DFT results

HSE06 ΔSCF on r²SCAN+rVV10 geometries run on clean m-HfO2(-111), Cl atom (bonded to 2 Hf of the surface) of reacted SiMeCl3 (split into CH3Cl2Si (on Hf and O) and Cl (on Hf)), adsorption density 0.76 nm⁻² (remark: not checked against measurements; other products may be lower) finished: core-level Cl 2p3/2 binding-energy shift (relative to Cl bonded to Si in gaseous SiMeCl3) = -2.70 eV
PBEsol ΔSCF on r²SCAN+rVV10 geometries run on Mo(110), with half a layer of O in threefold hollows (2×1), Cl atom (bonded to Ta; Cl-Ta 2.26 Å; one of 2 alike) of intact adsorbed TaCl5, coverage 0.89 per nm² (remark: not checked against measurements; at best metastable, as a reacted form is lower) finished: core-level Cl 2p3/2 binding-energy shift (relative to Cl bonded to Ta in gaseous TaCl5, a mean over 5 such atoms, after adding the adsorbate-free surface's work function) = -1.89 eV
r²SCAN ΔSCF on r²SCAN+rVV10 geometries run on clean (111) facet of bixbyite-structured In2O3, Cl atom (in Cl3Zr; bonded to Zr) of reacted ZrCl4 (split into Cl3Zr (on In and O) and Cl (on In)), adsorption density 0.56 nm⁻² (remark: not checked against measurements; other products may be lower) finished: core-level Cl 2p3/2 binding-energy shift (relative to Cl bonded to Zr in gaseous ZrCl4) = -2.36 eV, initial-state part of the Cl 2p3/2 shift (relative to Cl bonded to Zr in gaseous ZrCl4) = -1.22 eV, final-state (screening) part of the Cl 2p3/2 shift (relative to Cl bonded to Zr in gaseous ZrCl4) = -1.14 eV
PBEsol ΔSCF on r²SCAN+rVV10 geometries run on p(2×2)-O/Ir(111) (0.25 ML, fcc hollow), Cl atom (bonded to Ir of the surface) of reacted SOCl2 (split into ClOS (on Ir and O) and Cl (on Ir)), adsorption density 0.98 nm⁻² (remark: not checked against measurements; other products may be lower) finished: core-level Cl 2p3/2 binding-energy shift (relative to Cl bonded to S in gaseous SOCl2, after adding the adsorbate-free surface's work function) = -3.00 eV
RPBE ΔSCF on r²SCAN+rVV10 geometries run on clean NiSi(010) surface (indexed in Pnma with b as the shortest axis), Cl atom (bonded to Si, and to Ni of the surface) of intact adsorbed SiCl2, adsorption density 0.89 nm⁻² (remark: not checked against measurements; the thin slab distorts; the surface is metastable, as it has a lower form; at best metastable, as a reacted form is lower) finished: core-level Cl 2p3/2 binding-energy shift (relative to Cl bonded to Si in gaseous SiCl2, after adding the adsorbate-free surface's work function) = -2.30 eV
RPBE ΔSCF on r²SCAN+rVV10 geometries run on adsorbate-free Co (0001) facet, Cl atom (bonded to Ta, and to 2 Co of the surface; one of 2 alike) of intact adsorbed TaCl5, adsorption density 1.19 nm⁻² (remark: not checked against measurements) finished: core-level Cl 2p3/2 binding-energy shift (relative to Cl bonded to Ta in gaseous TaCl5, a mean over 5 such atoms, after adding the adsorbate-free surface's work function) = -2.17 eV
HSE06 ΔSCF on r²SCAN+rVV10 geometries run on clean amorphous Al2O3, Cl atom (bonded to B, and to Al of the surface; one of 2 alike) of intact adsorbed BCl3, adsorption density 0.90 nm⁻² (remark: not checked against measurements; one small patch, and a learned potential made the glass; at best metastable, as a reacted form is lower; a bond of the surface opens) finished: core-level Cl 2p3/2 binding-energy shift (relative to Cl bonded to B in gaseous BCl3) = -1.35 eV
r²SCAN ΔSCF on r²SCAN+rVV10 geometries run on adsorbate-free Cu (110) facet, Cl atom (in ClH2Si; bonded to Si) of the adsorbed product of the step SiH2Cl2 → SiH2Cl* + Cl*, adsorption density 0.93 nm⁻² (remark: not checked against measurements; the product may have lower forms) finished: core-level Cl 2p3/2 binding-energy shift (relative to Cl bonded to Si in gaseous SiH2Cl2, after adding the adsorbate-free surface's work function) = -2.99 eV, initial-state part of the Cl 2p3/2 shift (relative to Cl bonded to Si in gaseous SiH2Cl2, after adding the adsorbate-free surface's work function) = -0.24 eV, final-state (screening) part of the Cl 2p3/2 shift (relative to Cl bonded to Si in gaseous SiH2Cl2, after adding the adsorbate-free surface's work function) = -2.75 eV
PBEsol ΔSCF on r²SCAN+rVV10 geometries run on bare Cu2O(111), Cl atom (bonded to 2 Cu of the surface; one of 2 alike) of reacted Si2Cl6 (split into Cl4Si2 (on Cu and O) and 2 × Cl (on Cu)), coverage 0.81 per nm² (remark: not checked against measurements; another termination may be more stable; the surface is metastable, as it has a lower form; other products may be lower) finished: core-level Cl 2p3/2 binding-energy shift (relative to Cl bonded to Si in gaseous Si2Cl6) = -3.26 eV
r²SCAN ΔSCF on r²SCAN+rVV10 geometries run on bare W(110), Cl atom (bonded to 3 W of the surface) of the adsorbed product of the step SiCl4 → SiCl3* + Cl*, coverage 0.88 per nm² (remark: not checked against measurements; the product may have lower forms) finished: core-level Cl 2p3/2 binding-energy shift (relative to Cl bonded to Si in gaseous SiCl4, after adding the adsorbate-free surface's work function) = -2.27 eV, initial-state part of the Cl 2p3/2 shift (relative to Cl bonded to Si in gaseous SiCl4, after adding the adsorbate-free surface's work function) = 1.04 eV, final-state (screening) part of the Cl 2p3/2 shift (relative to Cl bonded to Si in gaseous SiCl4, after adding the adsorbate-free surface's work function) = -3.31 eV
PBEsol ΔSCF on r²SCAN+rVV10 geometries run on bare θ-TaN(0001), ending in Ta, Cl atom (bonded to 3 Ta of the surface; one of 2 alike) of reacted HfCl4 (split into Cl2Hf (on Ta) and 2 × Cl (on Ta)), adsorption density 1.12 nm⁻² (remark: not checked against measurements; the surface is metastable, as it has a lower form; other products may be lower) finished: core-level Cl 2p3/2 binding-energy shift (relative to Cl bonded to Hf in gaseous HfCl4, after adding the adsorbate-free surface's work function) = -0.64 eV
PBEsol ΔSCF on r²SCAN+rVV10 geometries run on GaN(10-10), with one F on each top Ga and one H on each top N, Cl atom (in Cl4Hf; bonded to Hf; accepting an H bond from N; one of 3 alike) of reacted HfCl4 (turned into Cl4FHf (with F from the slab, on F and Ga)), adsorption density 1.01 nm⁻² (remark: not checked against measurements; other products may be lower) finished: core-level Cl 2p3/2 binding-energy shift (relative to Cl bonded to Hf in gaseous HfCl4) = -1.89 eV
PBEsol ΔSCF on r²SCAN+rVV10 geometries run on β-Si3N4(0001) with 6.0 F and 6.0 NH per nm², Cl atom (bonded to Zr; one of 4 alike) of intact adsorbed ZrCl4, coverage 0.67 per nm² (remark: not checked against measurements) finished: core-level Cl 2p3/2 binding-energy shift (relative to Cl bonded to Zr in gaseous ZrCl4) = -1.40 eV
PBEsol ΔSCF on r²SCAN+rVV10 geometries run on bare monoclinic ZrO2(-111), Cl atom (bonded to Si; 3.8 Å above the adsorbate-free surface's top heavy atom) of intact adsorbed SiCl4, coverage 0.75 per nm² (remark: not checked against measurements; at best metastable, as a reacted form is lower) finished: core-level Cl 2p3/2 binding-energy shift (relative to Cl bonded to Si in gaseous SiCl4) = -3.02 eV
RPBE ΔSCF on r²SCAN+rVV10 geometries run on adsorbate-free Ru (0001) facet, Cl atom (bonded to Ta) of intact adsorbed TaCl5, adsorption density 0.99 nm⁻² (remark: not checked against measurements; a charge-transfer final state, so the main line may lie higher) finished: core-level Cl 2p3/2 binding-energy shift (relative to Cl bonded to Ta in gaseous TaCl5, a mean over 5 such atoms, after adding the adsorbate-free surface's work function) = -3.17 eV
HSE06 ΔSCF on r²SCAN+rVV10 geometries run on (101) surface of α-cristobalite SiO2 with OCH3 at a coverage of 4.9 nm⁻², Cl atom (in AlCl2; bonded to Al; one of 2 alike) of reacted AlCl3 (split into AlCl2 (on O) and CH3Cl (with CH3 from the slab, with no bond to the surface)), adsorption density 0.61 nm⁻² (remark: not checked against measurements; other products may be lower) finished: core-level Cl 2p3/2 binding-energy shift (relative to Cl bonded to Al in gaseous AlCl3) = -2.83 eV